First-principles data

## LiNbCoAl [F-43m]
DFT (r2SCAN) results
elastic constant (C11): 268 GPa
elastic constant (C12): 98.6 GPa
elastic constant (C44): 115 GPa